DFT results

[r²SCAN] Ti3CoAl2C [Fd-3m]: V_zz at the Ti nucleus = -4.51 ×10²¹ V/m², EFG asymmetry (Ti) = 0.72, magnitude of the Ti quadrupole coupling constant = 26.9 MHz, highest zero-field quadrupole resonance frequency of the Ti nuclei = 5.45 MHz, V_zz at the Co nucleus = -0.62 ×10²¹ V/m², EFG asymmetry (Co) = 0.00